Task: estimate the MACE-MPA-0+D3(BJ) (machine-learned potential) result for sulvanite-type copper vanadium telluride (remark: without LO-TO splitting).
Answer: highest phonon wavenumber at q = 0 (without LO–TO splitting) 263 cm⁻¹

Task: estimate the PET-OMAD-S (machine-learned potential) result for Mg2GaVP4 (I-4) (+2% biaxial strain in the (100) plane).
Answer: volume per atom 22.2 Å³ per atom

Task: estimate the PBEsol result for LuScAl2O6 (I-42m).
Answer: volumetric mass density 6.434 g/cc, mean NN distance 1.927 Å, a-axis length 5.128 Å, c-axis lattice parameter 7.261 Å and average Lu-site bond length (20 nearest neighbors) 2.810 Å

Task: estimate the PBE+D3(BJ) result for In7GaTeSe7 (P3m1) (+5.4% shear strain between [11-20] and [0001]).
Answer: mean NN distance 2.660 Å, smallest first-neighbour distance of gallium 2.555 Å and maximum first-shell Ga–neighbour separation r_max 2.627 Å

Q: What does optB86b-vdW give for α-moly disilicide (I4/mmm)?
A: The D(E) averaged from about 0.2 eV below to about 0.2 eV above E_F is 0.086 states/eV per atom.

Task: estimate the PBE0 result for ordered Sc0.75Ga0.25N (R-3m) (fixed Sc3InN4 cell).
Answer: computed bandgap energy 2.33 eV

Q: What does PBEsol give for the barium calcium tin oxide BaCaSn2O6 (P4/mmm) (fixed BaCaTi2O6 cell)?
A: The mean NN distance is 2.107 Å and the average Sn-site bond length (6 nearest neighbors) is 1.958 Å.

Q: What does PBE0 give for ordered Si0.5Sn0.5 (Cm) (applied [100]–[010] shear of +4.5%)?
A: The computed lowest direct bandgap is 0.560 eV.

Q: What does PET-OMat-S (machine-learned potential) give for the scandium aluminum gallium oxide Sc2AlGaO6 (Cm) (+1.2% (010) biaxial strain)?
A: The volume per atom is 11.5 Å³ per atom.

Task: estimate the HSE06 result for cubic perovskite strontium hafnium sulfide.
Answer: computed bandgap energy 1.37 eV

Q: What does LDA (VWN) give for the magnesium lanthanum oxide MgLa2O4 (I4/mmm) (+1.6% (001) biaxial strain)?
A: The electron effective mass m* is 0.58 m_e.

Task: estimate the PBE result for Sm3Fe9Ge9Si (Cm).
Answer: E_form -0.15 eV/atom

Task: estimate the LDA result for Zn3SeTe2 (Imm2).
Answer: bulk modulus B_0 60 GPa

Q: What does rev-vdW-DF2 give for GeSe (P63mc)?
A: The total energy with respect to the NaCl-type structure is 154.0 meV atom⁻¹.

Q: What does PBE give for the scandium lutetium aluminum oxide Sc2LuAlO6 (R3)?
A: The volumetric mass density is 5.549 g/cc, the mean NN distance is 2.009 Å, the a-axis length is 5.315 Å, the c-axis lattice parameter is 14.23 Å and the average Lu-site bond length (3 nearest neighbors) is 2.148 Å.

Task: estimate the PET-OMAD-S (machine-learned potential) result for ordered Ge0.5Si4.5C (Pm).
Answer: bulk modulus B_0 108 GPa

Q: What does LDA give for the cadmium tin fluoride CdSnF6 (R-3) (+3% (0001) biaxial strain) (remark: doubtful: it relaxed to a cell whose proportions differ from the given one's by over 8%)?
A: The computed bandgap energy is 3.58 eV.

Q: What does r2SCAN give for cubic caesium lead bromide (Pm-3m) (uniaxial strain ∥ [110]: +3%, transverse dimensions constant) (remark: without LO-TO splitting)?
A: The highest phonon wavenumber at q = 0 (without LO–TO splitting) is 87 cm⁻¹.

Task: estimate the PBEsol+D3 result for InGa5N6 (R3).
Answer: direction-averaged hole mass m_h (harmonic mean) 0.393 m_e

Task: estimate the r2SCAN+rVV10 result for the lead tin oxide PbSnO2 (Cmc21) (at 3 GPa) (remark: doubtful: the k-points may have missed a band edge, or a crossing of bands).
Answer: electron effective mass m* 0.26 m_e

Task: estimate the MACE-MPA-0 (machine-learned potential) result for awaruite (FeNi3).
Answer: Hill-averaged shear modulus G_H 103.2 GPa, VRH-averaged elastic modulus E 266.4 GPa, C11 307.8 GPa, C12 164.3 GPa, C44 131.7 GPa and Voigt-Reuss-Hill Poisson ratio ν_VRH 0.291
Experiment gives it a C11 of 246 GPa (298 K), a C12 of 148 GPa (298 K) and a C44 of 124 GPa (298 K).

Task: estimate the PBEsol result for the barium hafnium zirconium oxide Ba2HfZrO6 (P4/mmm) (-0.8% (110) biaxial strain) (remark: without LO-TO splitting).
Answer: highest phonon wavenumber at q = 0 (without LO–TO splitting) 763 cm⁻¹

Task: estimate the PBE result for Ba2TiSnO6 (P4mm) (+0.5% biaxial strain in the (001) plane) (remark: doubtful).
Answer: direction-averaged hole mass m_h (harmonic mean) 1.132 m_e

Q: What does optB88-vdW give for ordered CdS0.25Se0.75 (Pmm2)?
A: The computed bandgap energy is 0.00 eV.

Task: estimate the r2SCAN result for ordered Hf0.6Zr0.4N (C2/m) (uniaxially strained by -2% along [100]).
Answer: volume per atom 11.6 Å³ per atom

Q: What does GLLB-SC give for a 2D sheet of Sb2SeTe2 (in-plane ε_xx = ε_yy = +0.5%) (remark: doubtful)?
A: The computed lowest direct bandgap is 1.584 eV.

Task: estimate the GFN1-xTB (tight binding) result for ordered Ge0.5Si0.5C (P3m1) (ordering with P3m1 symmetry, 38% of pairs unlike).
Answer: volume per atom 11.8 Å³ per atom

Q: What does PBEsol give for W2Mo intermetallic (Fmmm)?
A: The volume per atom is 15.6 Å³ per atom.

Task: estimate the GFN1-xTB (tight binding) result for Pb4SnTe5 (I4/mmm).
Answer: bulk modulus B_0 97 GPa

Q: What does PBE give for 10H-ZnS (P63mc) (started as P63mc (form 1))?
A: The computed bandgap energy is 2.03 eV.
Experiment gives ZnS (sphalerite, F-43m) a band gap of 3.6 eV.

Q: What does PET-OMat-S (machine-learned potential) give for purple plague (gold dialuminide) (Fm-3m) (uniaxially strained by +1.6% along [001])?
A: The softest optical mode frequency at q = 0 (negative if unstable) is 205.1 cm⁻¹.

Task: estimate the PET-OMat-S (machine-learned potential) result for In2Ga2PSb3 (Amm2) (+2.4% biaxial strain in the (001) plane).
Answer: energy relative to the unstrained structure 6.820 meV atom⁻¹ and average in-plane stress (tensile positive) 1.444 GPa